tetragonal AuMn₂NaP₂ (I4mm, no. 107) by r2SCAN+rVV10 => formation enthalpy -0.54 eV per atom